Relaxed structures from a DFT study of interstitial Zr at the 90° Shockley partial in Si (Fd-3m)

They can include metastable forms and reference structures, such as a clean host or a free molecule. Learned potentials proposed many of the starting structures, and made any amorphous part.

The defect in the dipole's cell (Si576Zr, charge -2), relaxed in r2SCAN:
577
Lattice="18.8602 -18.9094 0.0129 21.0645 18.9094 -0.0214 0 0 15.3992" pbc="T T T"
Si 19.649 -16.15 0.017
Si 21.835 -15.349 0.018
Si 15.068 -12.998 0.019
Si 21.733 -12.993 0.013
Si 17.287 -12.203 0.019
Si 23.916 -12.166 0.01
Si 10.549 -9.885 0.032
Si 17.25 -9.84 0.015
Si 23.88 -9.826 0.005
Si 12.776 -9.062 0.005
Si 19.474 -9.053 0.011
Si 19.5 -6.693 0.01
Si 28.297 -5.963 0.009
Si 8.258 -5.885 0.015
Si 15.056 -5.902 0.007
Si 21.725 -5.9 0.005
Si 28.309 -3.632 -0.002
Si 34.753 -3.579 0.01
Si 8.187 -3.511 0.002
Si 15.159 -3.539 0.005
Si 21.828 -3.541 0.004
Si 3.678 -2.757 0.022
Si 17.426 -2.758 0.003
Si 17.741 -0.412 0.011
Si 1.097 0.399 0.033
Si 20.268 2.749 0.005
Si 34.04 2.701 0.002
Si 7.345 2.792 0.001
Si 13.753 2.89 0.016
Si 29.332 3.432 -0.004
Si 22.513 3.549 0.004
Si 15.962 3.602 0.005
Si 36.236 3.553 -0.006
Si 29.365 5.828 0.016
Si 16.018 5.94 0.007
Si 22.622 5.906 0.003
Si 31.615 6.617 0.027
Si 18.227 6.715 0.002
Si 24.863 6.683 0.007
Si 24.893 9.049 0.004
Si 18.242 9.063 0.005
Si 13.84 9.837 0.019
Si 27.128 9.829 0.016
Si 20.452 9.853 -0.001
Si 13.806 12.172 0.048
Si 20.414 12.209 -0.003
Si 27.103 12.204 0.004
Si 15.991 12.983 -0.001
Si 22.625 12.996 -0.003
Si 22.533 15.354 -0.005
Si 18.072 16.14 -0.005
Si 30.508 -2.922 0.068
Si 3.358 -0.397 0.083
Si 7.634 0.428 0.073
Si 31.003 -0.672 0.313
Si 13.354 0.607 0.261
Si 11.141 0.615 1.256
Si 33.002 -0.469 1.621
Si 11.717 -3.433 1.807
Si 10.585 2.867 1.758
Si 16.342 -16.149 1.923
Si 18.537 -15.344 1.943
Si 18.42 -12.988 1.941
Si 25.023 -12.957 1.922
Si 13.884 -12.282 1.945
Si 20.626 -12.198 1.937
Si 13.879 -9.883 1.936
Si 20.584 -9.843 1.933
Si 27.177 -9.815 1.903
Si 16.116 -9.073 1.942
Si 29.396 -9.088 1.921
Si 9.424 -9.05 1.949
Si 22.791 -9.042 1.932
Si 29.38 -6.767 1.926
Si 16.15 -6.697 1.942
Si 22.81 -6.693 1.93
Si 9.431 -6.646 1.934
Si 18.393 -5.91 1.936
Si 25.024 -5.913 1.92
Si 11.678 -5.832 1.872
Si 25.108 -3.563 1.922
Si 18.502 -3.548 1.938
Si 27.326 -2.806 1.942
Si 14.048 -2.707 1.908
Si 20.746 -2.748 1.926
Si 33.65 -2.739 1.91
Si 27.605 -0.453 1.903
Si 21.04 -0.398 1.91
Si 23.306 0.394 1.858
Si 37.727 0.406 1.892
Si 23.622 2.74 1.916
Si 4.08 2.762 1.935
Si 16.977 2.752 1.934
Si 32.767 3.288 1.949
Si 19.2 3.549 1.93
Si 25.911 3.493 1.91
Si 6.232 3.609 1.906
Si 12.72 3.728 1.92
Si 19.301 5.904 1.927
Si 25.986 5.866 1.919
Si 12.737 6.037 1.927
Si 14.952 6.743 1.93
Si 21.524 6.702 1.926
Si 8.341 6.771 1.86
Si 28.264 9.019 1.939
Si 14.947 9.073 1.938
Si 21.554 9.061 1.926
Si 23.779 9.849 1.926
Si 17.145 9.861 1.926
Si 17.099 12.208 1.922
Si 23.752 12.213 1.925
Si 19.297 12.995 1.921
Si 25.977 13.009 1.928
Si 19.201 15.346 1.911
Si 21.391 16.144 1.916
Si 21.094 18.504 1.923
Si 31.566 -5.975 2.003
Si 31.52 -3.643 2.044
Si 4.833 -3.534 1.951
Si 7.058 -2.707 1.959
Si 14.536 -0.381 2.005
Si 4.484 0.415 2.005
Si 16.749 0.399 1.957
Si 30.3 2.614 1.999
Si 32.714 5.736 1.961
Si 28.246 6.62 1.956
Si 6.797 -0.339 2.11
Si 29.862 0.235 2.111
Si 11.242 -0.346 3.463
Zr 31.996 1.048 3.637
Si 9.475 3.685 3.693
Si 26.079 -9.065 3.836
Si 26.073 -6.737 3.847
Si 12.784 -6.644 3.826
Si 34.764 -3.55 3.826
Si 21.823 -3.548 3.848
Si 24.047 -2.758 3.842
Si 10.658 -2.652 3.754
Si 24.278 -0.408 3.818
Si 36.692 -0.419 3.814
Si 26.496 0.367 3.781
Si 13.696 2.779 3.825
Si 22.523 3.545 3.84
Si 36.289 3.542 3.845
Si 22.63 5.906 3.845
Si 9.451 6.011 3.762
Si 18.211 6.694 3.849
Si 24.874 6.686 3.841
Si 11.645 6.777 3.848
Si 18.232 9.047 3.845
Si 24.909 9.06 3.845
Si 20.442 9.843 3.849
Si 20.405 12.2 3.846
Si 27.145 12.249 3.847
Si 15.996 13.002 3.841
Si 22.614 12.988 3.847
Si 22.514 15.344 3.842
Si 18.092 16.132 3.839
Si 19.651 -16.146 3.874
Si 21.836 -15.341 3.872
Si 15.068 -13.007 3.866
Si 21.732 -12.991 3.863
Si 17.291 -12.211 3.867
Si 23.923 -12.191 3.857
Si 10.539 -9.884 3.868
Si 17.253 -9.849 3.862
Si 23.879 -9.848 3.854
Si 19.475 -9.059 3.858
Si 12.764 -9.042 3.85
Si 19.502 -6.701 3.856
Si 28.289 -6.035 3.851
Si 15.039 -5.878 3.863
Si 21.723 -5.902 3.853
Si 8.319 -5.808 3.866
Si 28.301 -3.728 3.859
Si 15.117 -3.503 3.868
Si 8.312 -3.392 3.856
Si 3.652 -2.765 3.866
Si 17.403 -2.746 3.862
Si 3.336 -0.404 3.874
Si 17.721 -0.401 3.917
Si 1.102 0.405 3.855
Si 13.439 0.421 3.897
Si 19.983 0.399 3.865
Si 34.475 0.375 3.877
Si 20.278 2.748 3.85
Si 26.946 2.691 3.884
Si 7.302 2.894 3.857
Si 15.913 3.553 3.853
Si 29.354 5.802 3.908
Si 15.998 5.906 3.853
Si 31.595 6.619 3.869
Si 11.634 9.099 3.852
Si 13.849 9.835 3.866
Si 27.147 9.856 3.853
Si 13.823 12.163 3.888
Si 30.432 -2.858 4.004
Si 34.071 2.802 3.976
Si 29.273 3.384 3.972
Si 7.712 0.603 4.125
Si 29.848 -0.621 4.546
Si 9.916 0.606 5.124
Si 27.67 -0.579 5.549
Si 10.455 2.852 5.625
Si 11.707 -3.442 5.738
Si 8.357 6.753 5.712
Si 16.326 -16.155 5.814
Si 18.528 -15.352 5.806
Si 18.415 -12.995 5.796
Si 25.023 -12.941 5.795
Si 13.929 -12.216 5.792
Si 20.622 -12.203 5.791
Si 13.901 -9.84 5.775
Si 20.579 -9.847 5.786
Si 27.188 -9.822 5.756
Si 9.421 -9.054 5.793
Si 16.134 -9.054 5.784
Si 22.786 -9.051 5.778
Si 29.395 -9.058 5.788
Si 9.429 -6.653 5.788
Si 16.163 -6.688 5.779
Si 22.801 -6.703 5.779
Si 29.388 -6.734 5.796
Si 31.592 -5.982 5.829
Si 18.402 -5.909 5.779
Si 25.012 -5.928 5.771
Si 11.672 -5.839 5.763
Si 4.817 -3.551 5.781
Si 18.51 -3.552 5.777
Si 25.071 -3.589 5.775
Si 27.285 -2.873 5.765
Si 33.706 -2.778 5.772
Si 7.028 -2.71 5.772
Si 14.011 -2.701 5.817
Si 20.753 -2.749 5.774
Si 21.045 -0.402 5.783
Si 33.466 -0.419 5.808
Si 4.325 0.409 5.825
Si 16.59 0.405 5.841
Si 23.273 0.407 5.759
Si 37.741 0.403 5.754
Si 16.966 2.746 5.78
Si 4.085 2.774 5.785
Si 23.585 2.753 5.78
Si 19.197 3.543 5.772
Si 25.844 3.533 5.783
Si 32.841 3.548 5.844
Si 6.241 3.632 5.801
Si 12.669 3.582 5.751
Si 12.707 5.929 5.757
Si 19.3 5.902 5.772
Si 25.965 5.895 5.779
Si 32.757 5.909 5.812
Si 14.919 6.699 5.776
Si 21.525 6.693 5.771
Si 28.22 6.655 5.801
Si 14.932 9.042 5.786
Si 28.254 9.04 5.782
Si 21.554 9.053 5.771
Si 17.136 9.835 5.766
Si 23.779 9.837 5.771
Si 17.101 12.183 5.755
Si 23.747 12.201 5.768
Si 19.296 12.989 5.771
Si 25.969 12.993 5.77
Si 19.204 15.345 5.77
Si 21.397 16.146 5.771
Si 21.132 18.512 5.773
Si 31.57 -3.653 5.872
Si 6.533 -0.374 5.883
Si 14.272 -0.341 5.943
Si 30.597 2.686 5.912
Si 31.159 0.349 6.214
Si 9.819 -0.373 7.311
Si 26.706 0.348 7.539
Si 10.409 -2.683 7.596
Si 24.403 -0.403 7.635
Si 9.472 3.675 7.585
Si 9.443 5.998 7.638
Si 19.657 -16.147 7.73
Si 21.841 -15.344 7.725
Si 15.064 -12.997 7.723
Si 21.74 -12.987 7.715
Si 17.285 -12.204 7.721
Si 23.923 -12.156 7.711
Si 10.536 -9.853 7.731
Si 17.249 -9.84 7.715
Si 23.891 -9.813 7.706
Si 12.772 -9.055 7.702
Si 19.473 -9.052 7.711
Si 26.099 -9.03 7.681
Si 12.804 -6.672 7.677
Si 19.499 -6.693 7.709
Si 26.114 -6.688 7.694
Si 8.256 -5.884 7.712
Si 15.054 -5.9 7.705
Si 21.723 -5.899 7.704
Si 28.329 -5.921 7.715
Si 28.376 -3.572 7.721
Si 34.796 -3.627 7.681
Si 8.186 -3.51 7.7
Si 15.157 -3.536 7.704
Si 21.822 -3.541 7.703
Si 3.678 -2.759 7.722
Si 17.423 -2.756 7.701
Si 24.052 -2.745 7.693
Si 17.737 -0.41 7.709
Si 36.706 -0.409 7.68
Si 1.111 0.401 7.75
Si 19.967 0.404 7.69
Si 34.487 0.379 7.708
Si 26.992 2.702 7.668
Si 7.347 2.791 7.701
Si 20.261 2.752 7.706
Si 13.754 2.889 7.713
Si 36.221 3.55 7.714
Si 15.964 3.601 7.702
Si 22.503 3.551 7.705
Si 29.346 5.842 7.724
Si 16.02 5.938 7.701
Si 22.618 5.907 7.702
Si 11.648 6.739 7.678
Si 18.228 6.716 7.697
Si 24.859 6.685 7.707
Si 31.586 6.664 7.728
Si 24.891 9.05 7.703
Si 11.639 9.062 7.683
Si 18.242 9.066 7.696
Si 13.845 9.827 7.713
Si 27.126 9.829 7.71
Si 20.453 9.851 7.697
Si 13.816 12.16 7.739
Si 20.415 12.206 7.696
Si 27.101 12.205 7.701
Si 16.01 12.947 7.685
Si 22.626 12.994 7.696
Si 22.532 15.352 7.696
Si 18.094 16.136 7.694
Si 30.595 -2.837 7.837
Si 3.367 -0.397 7.79
Si 7.634 0.427 7.774
Si 34.004 2.716 7.753
Si 29.295 3.45 7.755
Si 13.356 0.606 7.96
Si 31.171 -0.609 8.402
Si 11.143 0.613 8.955
Si 11.718 -3.43 9.506
Si 33.335 -0.611 9.459
Si 10.586 2.865 9.457
Si 16.325 -16.147 9.647
Si 18.527 -15.345 9.649
Si 18.419 -12.989 9.642
Si 25.024 -12.958 9.622
Si 13.885 -12.256 9.645
Si 20.626 -12.196 9.637
Si 13.882 -9.865 9.634
Si 20.585 -9.841 9.632
Si 27.179 -9.817 9.601
Si 16.119 -9.065 9.641
Si 29.398 -9.096 9.618
Si 22.793 -9.038 9.631
Si 29.386 -6.776 9.622
Si 16.151 -6.69 9.641
Si 22.813 -6.688 9.627
Si 9.428 -6.634 9.636
Si 18.393 -5.907 9.635
Si 25.028 -5.904 9.618
Si 11.678 -5.827 9.572
Si 25.11 -3.551 9.616
Si 18.498 -3.545 9.636
Si 33.744 -2.903 9.635
Si 27.328 -2.78 9.64
Si 14.049 -2.705 9.608
Si 20.74 -2.746 9.624
Si 21.028 -0.395 9.612
Si 27.559 -0.422 9.558
Si 23.288 0.401 9.565
Si 37.717 0.402 9.621
Si 23.612 2.745 9.619
Si 4.087 2.761 9.637
Si 16.976 2.755 9.635
Si 25.898 3.502 9.62
Si 6.236 3.609 9.606
Si 19.198 3.553 9.633
Si 12.722 3.725 9.618
Si 32.708 5.805 9.638
Si 19.299 5.909 9.627
Si 25.979 5.875 9.624
Si 12.739 6.033 9.625
Si 14.955 6.735 9.627
Si 21.523 6.701 9.628
Si 8.342 6.769 9.559
Si 28.259 9.036 9.638
Si 14.952 9.062 9.633
Si 21.553 9.061 9.627
Si 23.778 9.848 9.628
Si 17.15 9.851 9.625
Si 17.109 12.194 9.624
Si 23.751 12.213 9.627
Si 19.302 12.99 9.622
Si 25.976 13.007 9.628
Si 19.203 15.341 9.619
Si 21.391 16.143 9.619
Si 21.087 18.503 9.63
Si 9.42 -9.031 9.654
Si 31.582 -6.018 9.701
Si 4.831 -3.536 9.652
Si 7.057 -2.709 9.66
Si 14.538 -0.379 9.706
Si 4.488 0.413 9.712
Si 16.752 0.401 9.66
Si 30.363 2.65 9.721
Si 32.713 3.39 9.654
Si 28.233 6.642 9.661
Si 31.567 -3.696 9.762
Si 6.8 -0.341 9.812
Si 29.749 0.35 9.949
Si 11.243 -0.346 11.163
Si 34.291 0.343 11.414
Si 9.477 3.682 11.392
Si 26.077 -9.069 11.533
Si 26.07 -6.741 11.541
Si 12.784 -6.637 11.527
Si 28.286 -6.042 11.541
Si 21.721 -5.901 11.55
Si 28.303 -3.735 11.541
Si 21.818 -3.546 11.543
Si 24.04 -2.752 11.535
Si 10.659 -2.652 11.455
Si 24.275 -0.4 11.518
Si 36.586 -0.412 11.497
Si 26.493 0.373 11.474
Si 33.986 2.704 11.54
Si 13.696 2.78 11.526
Si 22.522 3.545 11.548
Si 36.209 3.533 11.54
Si 22.628 5.906 11.55
Si 9.451 6.007 11.46
Si 24.872 6.687 11.548
Si 11.644 6.77 11.546
Si 24.908 9.062 11.549
Si 27.144 12.253 11.549
Si 22.613 12.988 11.549
Si 22.511 15.344 11.547
Si 18.097 16.146 11.543
Si 19.653 -16.147 11.571
Si 21.838 -15.343 11.57
Si 15.059 -13.012 11.563
Si 21.731 -12.992 11.562
Si 17.281 -12.214 11.564
Si 23.922 -12.193 11.555
Si 10.54 -9.869 11.57
Si 17.25 -9.851 11.56
Si 23.878 -9.85 11.552
Si 19.473 -9.06 11.557
Si 12.766 -9.033 11.551
Si 19.5 -6.701 11.554
Si 15.041 -5.874 11.564
Si 8.319 -5.806 11.572
Si 34.804 -3.614 11.587
Si 15.118 -3.499 11.57
Si 8.312 -3.391 11.559
Si 3.65 -2.767 11.568
Si 17.404 -2.744 11.564
Si 3.331 -0.406 11.577
Si 17.723 -0.398 11.622
Si 1.094 0.401 11.561
Si 13.44 0.421 11.598
Si 19.986 0.4 11.574
Si 26.973 2.701 11.574
Si 20.277 2.751 11.555
Si 7.305 2.892 11.557
Si 15.912 3.553 11.556
Si 29.347 5.834 11.608
Si 15.997 5.907 11.555
Si 31.597 6.642 11.568
Si 18.21 6.696 11.553
Si 18.231 9.049 11.553
Si 11.633 9.089 11.55
Si 13.854 9.808 11.565
Si 20.442 9.843 11.552
Si 27.146 9.862 11.558
Si 13.834 12.127 11.588
Si 20.404 12.199 11.551
Si 16.01 12.956 11.562
Si 30.443 -2.884 11.679
Si 29.301 3.442 11.661
Si 7.715 0.602 11.826
Si 29.864 -0.631 12.102
Si 9.918 0.606 12.825
Si 27.692 -0.615 13.209
Si 10.454 2.852 13.326
Si 11.709 -3.441 13.44
Si 27.261 -2.897 13.441
Si 33.422 -0.416 13.414
Si 37.678 0.392 13.438
Si 8.354 6.747 13.41
Si 16.307 -16.157 13.487
Si 18.513 -15.358 13.491
Si 18.408 -13 13.491
Si 25.02 -12.945 13.494
Si 13.932 -12.21 13.488
Si 20.616 -12.208 13.488
Si 20.574 -9.853 13.485
Si 13.904 -9.836 13.475
Si 27.183 -9.83 13.453
Si 9.427 -9.057 13.502
Si 16.136 -9.052 13.483
Si 22.78 -9.058 13.476
Si 29.39 -9.068 13.484
Si 9.432 -6.655 13.493
Si 16.165 -6.687 13.479
Si 22.793 -6.711 13.476
Si 29.377 -6.748 13.488
Si 31.588 -6.018 13.514
Si 18.405 -5.908 13.479
Si 25.003 -5.94 13.466
Si 11.674 -5.838 13.467
Si 31.557 -3.703 13.547
Si 4.818 -3.552 13.482
Si 18.514 -3.551 13.477
Si 25.053 -3.602 13.462
Si 33.676 -2.783 13.478
Si 7.028 -2.71 13.473
Si 14.012 -2.7 13.519
Si 20.757 -2.748 13.475
Si 21.06 -0.402 13.49
Si 4.325 0.408 13.522
Si 16.59 0.406 13.545
Si 23.295 0.406 13.473
Si 16.965 2.747 13.483
Si 30.632 2.684 13.538
Si 4.085 2.772 13.482
Si 23.602 2.752 13.481
Si 19.196 3.544 13.476
Si 25.871 3.528 13.483
Si 32.858 3.514 13.493
Si 6.241 3.63 13.498
Si 12.668 3.582 13.453
Si 12.706 5.929 13.459
Si 19.299 5.902 13.476
Si 25.973 5.893 13.482
Si 32.777 5.882 13.485
Si 14.918 6.698 13.481
Si 21.524 6.693 13.475
Si 28.224 6.668 13.507
Si 14.931 9.039 13.495
Si 28.255 9.049 13.489
Si 21.553 9.053 13.474
Si 17.136 9.832 13.481
Si 23.779 9.838 13.474
Si 17.1 12.178 13.486
Si 23.747 12.202 13.47
Si 19.292 12.993 13.475
Si 25.969 12.994 13.473
Si 19.198 15.35 13.475
Si 21.391 16.148 13.474
Si 21.09 18.51 13.464
Si 6.533 -0.374 13.583
Si 14.272 -0.34 13.645
Si 31.212 0.373 13.651
Si 9.819 -0.373 15.011
Si 26.782 0.32 15.243
Si 10.41 -2.683 15.297
Si 24.45 -0.412 15.34
Si 9.47 3.677 15.285
Si 9.442 6 15.338
Si 26.085 -9.05 15.379
Si 12.805 -6.678 15.379
Si 26.089 -6.716 15.391
Si 24.062 -2.751 15.393
Si 36.661 -0.411 15.385
Si 19.972 0.402 15.391
Si 34.434 0.368 15.361
Si 27.026 2.683 15.367
Si 11.646 6.743 15.379
Si 11.636 9.067 15.385
